DFT results

When a Ti-on-Ge substitution (TiGe) in quartz-type germanium(IV) oxide (charge +1, spin 1/2, about C1 symmetry, nucleus: Ge with 4 O at 1.73 to 1.76 Å, 4.36 Å from the atom with the most spin) is calculated with HSE06 (remark: a lower, rearranged state exists), the ⁷³Ge NQCC (eQV_zz/h) is -17.2 MHz, the electric field gradient asymmetry parameter is 0.36 and the local spin population from Voronoi analysis is 0.000 electrons.